Calculated properties

Task: estimate the DFT (r2SCAN) result for an Y-for-Ti substitution in rutile TiO$_2$.
Answer: Y–O nearest-neighbour bond length for charge +1 2.12 Å and Y displacement from the ideal lattice site, charge state +1 0.51 Å